Calculated properties

Formula & Space group & Case & Functional & Result \\
\hline
MnPd2Pt2Ni3 & I4mm & (1+1) SL & PET-OMat-S (machine-learned potential) & shear modulus (Hill average) 70.02 GPa; Young's modulus (Hill average) 182.8 GPa; highest zone-centre vibration of the computed cell 240.6 cm⁻¹; Poisson's ratio (Hill average) 0.305; longitudinal speed of sound in a polycrystal 4.423 km/s; transverse speed of sound in a polycrystal 2.343 km/s \\
CaLaCuSe3 & P2_1/m & - & PET-OMat-S (machine-learned potential) & shear modulus (Hill average) 18.52 GPa; Young's modulus (Hill average) 48.87 GPa; highest zone-centre vibration of the computed cell 189.7 cm⁻¹; Poisson's ratio (Hill average) 0.319; longitudinal speed of sound in a polycrystal 3.718 km/s; transverse speed of sound in a polycrystal 1.915 km/s \\
V2FeRu & P4/mmm & (1+1) SL & PET-OMat-S (machine-learned potential) & bulk modulus 221 GPa \\
ordered Al0.5Ga0.5Te & P4/mmm & (3+3) SL & HSE06 & density of states within about 0.4 eV of the Fermi level 0.383 states/eV per atom \\